DFT results

Compound & Space group & System & Theory & Remark & Result \\
\hline
CH$_2$ adsorbed on the Ir(111) surface precovered with 7.8 × 10^14 CO/cm² & - & surface cell area 1.03 nm² & optB88-vdW//rev-vdW-DF2 & the same calculation in rev-vdW-DF2 missed its lab check on clean surfaces; the layer rearranges into a higher form than its reference, and a lower one may exist; an adsorbed state may be short-lived & change in adsorption energy from the clean surface (positive if weaker) 0.41 eV \\
dissociation of adsorbed CH$_3$CHCH$_2$ into adsorbed CH$_2$CHCH$_2$ and H on CH$_3$C-precovered Rh(111) (4.0 CH$_3$C per nm²) & - & surface cell area 1.01 nm² & RPBE//rev-vdW-DF2 & the reactant is unbound in this method, so this means little & activation barrier from the adsorbed reactant 0.50 eV \\
H loss from SiHI* to give SiI* and H* on Si-terminated C49-TiSi$_2$(021) (a axis shortest, b axis longest) & - & - & rev-vdW-DF2 & not checked against measurements & reaction energy (each species adsorbed separately) -0.48 eV \\
monoclinic HfO$_2$ & P2$_1$/c & Os$_{\mathrm{Hf}}$, total magnetic moment 1 μB for q = -1 and 0 μB for q = -2 & r²SCAN + one-dimensional multiphonon theory with HSE06 coupling & the carrier changes its orbital on the way; such values missed their lab check badly, and real capture can be far faster & direct multiphonon capture cross-section at 300 K (electron capture at charge -1) 8.5e-17 cm² \\
bare W(110) surface & - & aniline adsorbed, 1.13 nm² supercell & RPBE//r²SCAN+rVV10 & not checked against measurements & molecular adsorption energy (negative if bound) -1.34 eV \\
Cl substituting for Si at the coincidence interface of C54 TiSi2(001) with Si-terminated 3C-SiC(111) & - & solute density one per 0.59 nm², 3:7 coincidence cell, 10.7° rotation, SiC strained by 1.6% and 1%, cell setting with a shortest and c longest & RPBE & the same calculation in r2SCAN missed its lab check; an idealized interface, with no sites tried inside the SiC; includes a transfer of charge that parted faces wouldn't have & Rice-Wang change in the work of separation per solute atom (negative if embrittling) (solute on the SiC fracture surface) -2.23 eV \\
a free-standing (110) film of 4 cation layers cut from non-polar orthorhombic (Pbcn) ZrO2 & - & indexed on a 5.0 × 5.6 × 5.2 Å cell, with 2 H2O taken up on each face per 39 Å² cell & one-shot HSE06 on r²SCAN+rVV10 orbitals and geometries & not checked against measurements & energy of the crystal that it was cut from relative to the bulk monoclinic (P21/c) phase 108.6 meV per cation \\
a single In adatom on Ru(0001), with a quarter layer of O in hcp hollows (2×2) & - & unreacted with the surface & r²SCAN+rVV10 & this method missed its lab check; the slab's magnetism may be an artefact & binding energy against the free atom (positive if bound) 3.14 eV \\
bare α-Al2O3(0001) & - & ligand transfer O* + BBr3 → O-BBr2* + Br*, which hands Br to a top Al atom (originally bonded to 3 O), 1.37 nm² cell & HSE06-D3(BJ)//r²SCAN+rVV10 & not checked against measurements & adsorption energy before reaction (negative if bound) -2.61 eV; reaction energy (from the separated reactants to the product) -3.47 eV \\
amorphous InGaZnO$_4$ with a low mass density of 5.24 g cm⁻³ & - & O atom (bonded to 2 In and 2 Zn; 3.38 Å from the defect) at interstitial H (charge -1; as H on metal; nearest metals Zn at 1.7 Å, Zn at 1.8 Å, Ga at 3.3 Å, In at 3.5 Å and In at 3.6 Å) & r²SCAN & such values missed their lab check; a learned potential made the glass; usually not the lowest form at this charge; includes a lasting rearrangement of the glass & quadrupole coupling C_Q of ¹⁷O 4.27 MHz; field-gradient asymmetry η 0.30 \\
the gas-phase dissociative electron attachment e⁻ + GaCl(NMe2) → GaCl + NMe2⁻ & - & - & ωB97M-V//ωB97X-D3(BJ) & not checked against measurements & thermochemical threshold energy at 0 K 0.27 eV \\
vacuum-separated Hf$_{0.5}$Zr$_{0.5}$O$_2$ (011) slab containing 8 cation planes and constructed from the nonpolar orthorhombic structure (space group Pbcn) & - & clean slab, Hf and Zr on alternating planes, indexed to a 4.9 × 5.7 × 5.2 Å bulk cell & r²SCAN+rVV10 & not checked against measurements; the k-mesh can miss a band edge & electron affinity (from the bulk band edge, face with the higher vacuum level) 2.80 eV; electron affinity (from the bulk band edge, face with the lower vacuum level) 2.53 eV \\
bixbyite In$_2$O$_3$ & - & vanadium on the indium site, most stable configuration of each charge state & HSE06 & not checked against measurements & transition level above valence band (+1/0) 2.32 eV; pressure coefficient of the transition level's height above the valence band (+1/0) 11 meV/GPa; pressure coefficient of the transition level's depth below the conduction band (+1/0) 26 meV/GPa \\
TiTaN$_2$ & I4$_1$/amd & vacancy-assisted nickel migration, alloy with ordered site occupancy, diffusing atom at a N lattice site, forming a pair with a missing N atom & r²SCAN & not checked against measurements; activation energies built on it missed their lab check & migration barrier (within the (001) plane) 2.74 eV; upper bound on the migration barrier (in all three dimensions) 2.83 eV; top of the highest hop in which the guest moves (above the lowest guest-vacancy pair) 2.38 eV \\
a-Ga-Zn-O (cation ratio Ga:Zn = 1:5) & - & Ga atom (neighbours O at 1.84, 1.84 and 1.85 Å; H at 1.73 Å; nearest metal Zn at 2.78 Å; 1.73 Å from the defect) at an O vacancy holding one H (charge 0; as H on metal; the missing O was bonded to 2 Ga and 1 Zn; nearest metals Ga at 1.9 Å, Ga at 2.0 Å, Ga at 2.5 Å, Zn at 2.5 Å and Zn at 3.1 Å) & LAK on r²SCAN geometries & a learned potential made the glass; this form is never the stable one in HSE06 & net s spin on the atom (in its PAW sphere) 0.002 electrons; net p spin on the atom (in its PAW sphere) 0.003 electrons; net d spin on the atom (in its PAW sphere) 0.000 electrons \\
OH-terminated α-quartz SiO$_2$(0001) (9.7 geminal silanols/nm²) & - & etch step (*O)2Si(OH)2 + HF(g) + H2O(g) → (*O)SiF(OH)2 + *OH + H2O(g) (HF breaking the Si-O back bond, with H2O as the proton's relay), 1.44 nm² surface cell & RPBE//r²SCAN+rVV10 & not checked against measurements; a better way to the gas may need less & desorption energy of the gaseous product 0.16 eV \\
the third intermediate in the aqueous oxidation of the Si-Si bond of Si(SiH3)F2-SiH3 (a cluster model of silicon) by HO2⁻ & - & 3 further explicit waters, etchant at 1 mol/L, multistep oxidation; at this point: adduct & B3LYP-D4/C-PCM & - & Si-Si distance (bond to the leaving group) 2.359 Å; Si-O distance (new bond) 1.807 Å; angle between the new bond and the bond to the leaving group 94 degrees \\
substrate-free 1L h-BN with one adsorbed Sc atom & - & - & r²SCAN+rVV10 & not checked against measurements & formation energy when neutral (from hcp Sc) 3.51 eV \\
monoclinic (P21/c) Hf0.5Zr0.5O2 with Sc on 3.12% of the cation sites and Ta on 3.12% of the cation sites & - & stress-free, one quasi-random Hf15Zr15ScTaO64 cell & HSE06 on r²SCAN+rVV10 geometries & not checked against measurements & calculated band gap (counting any defect levels) 5.19 eV \\
one Ni atom on suspended graphene with a V2 defect whose 4 dangling-bond atoms are exchanged alternately for N and O & - & - & r²SCAN+rVV10 & this method missed its lab check & binding energy (at its deepest site, against the free atom, positive if bound) 4.38 eV; energy relative to bulk Ni (at its deepest site) 0.47 eV; energy relative to an adatom on the pristine sheet (at its deepest site) -3.19 eV \\
the gas-phase ion-pair formation e⁻ + TeMe → Te⁻ + CH3⁺ + e⁻ & - & - & PBE0-D3(BJ)//ωB97X-D3(BJ) & not checked against measurements & thermochemical threshold energy at 0 K 10.37 eV \\
Sb replacing Si at the Σ5 (210) symmetric tilt boundary about [001] in fluorite-structured NiSi$_2$ & - & one impurity atom per 1.30 nm² & r²SCAN & not checked against measurements & segregation energy from a substitutional site in bulk NiSi2 (negative if bound) (most stable site) -1.49 eV \\
cleavage of hydrogen from surface-bound CH$_3$CHCH$_2$, with CH$_3$CHCH and H both staying adsorbed, on Al$_3$Ti(110) terminated by aluminum & - & - & optB88-vdW//rev-vdW-DF2 & the same calculation in rev-vdW-DF2 missed its lab check & activation barrier from the adsorbed reactant 0.88 eV; energy of the transition state relative to the gas-phase reactant 0.43 eV \\
H-covered 4H-SiC(000-1) with bilayer steps & - & reaction SiH2Cl2(g) + H* → SiH2Cl* + HCl(g) (exchange with a surface group; the two bonds swap partners) at a surface Si atom at a step's edge, 2.62 nm² cell & rev-vdW-DF2//r²SCAN+rVV10 & not checked against measurements; a higher saddle may lie on the way & activation barrier (from the adsorbed state) 2.32 eV; transition-state energy (relative to the separated reactants) 1.95 eV; reverse barrier (from the adsorbed products) 1.36 eV; overall barrier (largest rise from any state to a later one, desorption included) 2.32 eV \\
reaction (MeCp)* → cyclo[C(CH2)CHCHCHCH]* + H* on Pt(111) & - & - & r²SCAN+rVV10//rev-vdW-DF2 & the same calculation in rev-vdW-DF2 missed its lab check & activation barrier from the adsorbed reactant 0.73 eV \\
dissociative electron capture by gaseous SnClBr to give SnCl + Br⁻ & - & - & r²SCAN-D4//ωB97X-D3(BJ) & not checked against measurements & thermochemical threshold energy at 0 K 0.13 eV \\
Nb-doped 2H-WS$_2$ monolayer (free-standing) with Nb replacing W and a neighbouring adsorbed H atom & - & - & HSE06 & the same atoms are lower as another defect; a lower bound, as the guest's own compounds aren't counted; not checked against measurements & formation energy when neutral (W-rich, with Nb from bcc Nb and H from H2 gas) -0.42 eV; formation energy when neutral (S-rich, with Nb from bcc Nb and H from H2 gas) -3.16 eV \\
fluorinated beta-Ga$_2$O$_3$(010), 11.6 F/nm² & - & reaction Ga* + F* + iPrOH(g) → Ga(OiPr)* + HF(g) at a top Ga atom (originally bonded to 3 F and 2 O), 1.37 nm² surface cell & ωB97M-V//r²SCAN+rVV10 & not checked against measurements; the surface is metastable, as it has a lower form & reaction energy of the ligand's uptake -0.54 eV \\
zinc blende InAs & - & F$_{\mathrm{i}}$, q = -1 & r²SCAN & the host's gap nearly or wholly closes in this functional & on-site force constant of F (in any direction) 3.2 eV/Å² \\
Br in place of one Mo atom 0.7 Å below the Mo(111) surface & - & Br relaxes off the site & rev-vdW-DF2 & this method missed its lab check on pure metals & substitution energy (Br taken from gaseous HBr minus ½ H2, Mo returned to solid Mo) -1.16 eV; segregation energy (from the like site 5.2 Å deep, negative if this site is favored) -4.89 eV \\
gas-phase dissociative ionization e⁻ + Mo(PhEt)(CO)3 → Mo(CO)3 + PhEt⁺ + 2 e⁻ & - & PhEt: ethylbenzene & ωB97M-V//ωB97X-D3(BJ) & not checked against measurements & thermochemical threshold energy at 0 K 11.36 eV \\
Si & Fd-3m & ordered alloy with Al on 1 of 16 Si sites, neutral Si15Al cell of symmetry F-43m, in shear on (111) along [11-2], other stresses relaxed & PBEsol & not checked against measurements; earlier instabilities weren't tested & ideal shear strength (first peak of the true stress) 5.83 GPa; engineering shear strain at the peak stress 28 %; change in the ideal shear strength from the pure host's -13.0 % \\